Computed values

| crystal | space group | theory | remark | result | expt. |
|---|---|---|---|---|---|
| rhombohedral AlLaO3 | - | PET-MAD-S 1.6 (machine-learned potential) | - | mean lattice thermal conductivity at 300 K 11.93 W/(m K); lattice thermal conductivity across the c axis at 300 K 11.24 W/(m K); lattice thermal conductivity along the c axis at 300 K 13.30 W/(m K); mean lattice thermal conductivity at 300 K with a single isotope of each element 11.94 W/(m K) | thermal conductivity 0.32 W/(cm K) (single crystal, substrate at superconducting YBCO bolometer operating temperature) |
| orthorhombic Au2BaSe4Sn | I222 | DFT (r2SCAN) | doubtful | mean lattice thermal conductivity at 300 K 0.638 W/(m K); mean lattice thermal conductivity at 300 K with a single isotope of each element 0.641 W/(m K) | - |